{"compound": "cubic germanium", "space_group": "Fd-3m", "system": "B interstitial at the 90° Shockley partial dislocation, Burgers vector 1/6⟨112⟩, line along ⟨110⟩, glide plane (111), core structure: glide set, with the double-period reconstruction, one defect per 16.1 Å of line", "method": "r2SCAN meta-GGA", "nearest-neighbour distance of B in the bulk, charge state +1 [Å]": 1.93, "Löwdin charge of B in the bulk, charge state +1 [e]": -0.41}
{"compound": "cubic silicon carbide", "space_group": "F-43m", "system": "B substituting for C at the C-core Lomer edge dislocation, Burgers vector 1/2⟨110⟩, line along ⟨110⟩, glide plane (001), core structure: 5/7 ring, one defect per 12.3 Å of line", "method": "r2SCAN meta-GGA", "remark": "the crystal between the cell's cores is strongly sheared", "nearest-neighbour distance of B in the bulk, charge state -1 [Å]": 1.91, "Löwdin charge of B in the bulk, charge state -1 [e]": -1.14}
{"compound": "hexagonal zirconium", "space_group": "P63/mmc", "system": "B interstitial at the 1/3⟨11-20⟩{1-100} edge dislocation, Burgers vector 1/3⟨11-20⟩, line along [0001], glide plane (1-100), one defect per 10.2 Å of line", "method": "DFT (PBEsol)", "bulk value of the shortest B bond length [Å]": 2.32, "Löwdin atomic charge on B (bulk) [e]": -0.78}